We ran DFT-r2SCAN on Rh5Hf4Y (P4/mmm) and found that its elastic shear modulus is 36.0 GPa, its Young's modulus (Y) is 100 GPa, its transverse contraction ratio is 0.39, its density is 12.2 g/cc, its bulk modulus is 158 GPa and its universal elastic anisotropy index is 3.1.

We ran DFT-r2SCAN on Bi2ZnPtO6 (P21/c) and found that its elastic shear modulus is 47.2 GPa, its Young's modulus (Y) is 124 GPa, its transverse contraction ratio is 0.31, its density is 10.1 g/cc, its bulk modulus is 110 GPa and its universal elastic anisotropy index is 0.68.